First-principles data

a TiB2 (0001)/ZrMo2 (111) junction was studied in r2SCAN+rVV10, where its separation work equals 7.77 J/m², its shortest nearest-neighbor distance across the interface equals 2.36 Å and its contact potential difference Φ(TiB2) − Φ(ZrMo2) equals 2.71 eV.
a hexagonal BN (0001)/CuInS2 (110) junction, lattice match 2 was studied in r2SCAN+rVV10, where its separation work equals 0.269 J/m², its shortest nearest-neighbor distance across the interface equals 3.27 Å and its interface dipole equals -0.240 eV.